Computed values

the aqueous equilibrium [SbCl3(H2O)] + Cl⁻ ⇌ [SbCl4(H2O)]⁻ by PBE0-D3(BJ)/SMD//B3LYP-D4 with no outer waters (remark: the same calculation in ωB97M-V/SMD missed its lab check; the method's mean absolute error on like measurements is 8.8 log units) → common logarithm of the equilibrium binding constant at 25 °C 5.3
[Cu(NH2OH)(H2O)5]^2+ + NH2OH <=> [Cu(NH2OH)2(H2O)4]^2+ + H2O (aqueous), ligand, in any protonation state: hydroxylamine by LC-ωPBE-D3(BJ)/SMD//B3LYP-D4 with no outer waters (remark: the same calculation in ωB97M-V/SMD missed its lab check; the method's mean absolute error on like measurements is 8.8 log units) → common logarithm of the equilibrium binding constant at 25 °C 5.0
[Cu(C3H4N2)(H2O)5]^2+ + C3H4N2 <=> [Cu(C3H4N2)2(H2O)4]^2+ + H2O (aqueous), ligand, in any protonation state: pyrazole by ωB97M-V/C-PCM//B3LYP-D4 with no outer waters (remark: the same calculation in ωB97M-V/SMD missed its lab check) → common logarithm of the equilibrium binding constant at 25 °C 4.5
the aqueous equilibrium [In(H2O)6]³⁺ + C3H6NO2⁻ ⇌ [In(C3H6NO2)(H2O)4]²⁺ + 2 H2O, ligand, in any protonation state: L-alaninate by r2SCAN-D4/SMD//B3LYP-D4 with 12 explicit outer waters (remark: the same calculation in ωB97M-V/SMD missed its lab check; the method's mean absolute error on like measurements is 1.9 log units) → common logarithm of the equilibrium binding constant at 25 °C 7.8
the aqueous equilibrium [RuF4(H2O)2]⁻ + F⁻ ⇌ [RuF5(H2O)]²⁻ + H2O by PBE0-D3(BJ)/SMD//B3LYP-D4 with no outer waters (remark: the same calculation in ωB97M-V/SMD missed its lab check; the method's mean absolute error on like measurements is 8.8 log units) → common logarithm of the equilibrium binding constant at 25 °C 6.8
the aqueous equilibrium [Co(H2O)6]²⁺ + C4H13N3 ⇌ [Co(C4H13N3)(H2O)3]²⁺ + 3 H2O, ligand, in any protonation state: diethylenetriamine by PBE0-D3(BJ)/SMD//B3LYP-D4 with 12 explicit outer waters (remark: the same calculation in ωB97M-V/SMD missed its lab check; the method's mean absolute error on like measurements is 2.2 log units) → common logarithm of the equilibrium binding constant at 25 °C 15.5
aqueous-phase reaction [Ni(C2H8N2)(H2O)4]²⁺ + C2H8N2 → [Ni(C2H8N2)2(H2O)2]²⁺ + 2 H2O, ligand, in any protonation state: ethylenediamine by ωB97M-V/SMD//B3LYP-D4 with 12 explicit outer waters (remark: this method missed its lab check; the method's mean absolute error on like measurements is 1.8 log units; a structure keeps a stray imaginary mode) → common logarithm of the equilibrium binding constant at 25 °C 9.7, standard-state reaction Gibbs free energy (25 °C) -55.6 kJ/mol
aqueous complexation reaction [Mo(H2O)6]3+ + NH2OH = [Mo(NH2OH)(H2O)5]3+ + H2O, ligand, in any protonation state: hydroxylamine by ωB97M-V/SMD//B3LYP-D4 with no outer waters (remark: this method missed its lab check; the method's mean absolute error on like measurements is 8.1 log units) → common logarithm of the equilibrium binding constant at 25 °C 6.1, standard-state reaction Gibbs free energy (25 °C) -34.9 kJ/mol